Calculated properties

PET-MAD-S 1.6+D3(BJ) (machine-learned potential) predicts that PbGeSi4N8 (F-43m) has a longitudinal sound speed in the polycrystalline material of 8.523 km/s, an aggregate shear-wave velocity VS of 4.972 km/s and a Debye temperature from elastic wave velocities of 777.2 K.
PBEsol predicts that Li2Na2OTe (R-3m) has a lowest optical phonon frequency at Γ (imaginary shown as negative) of -262.3 cm-1.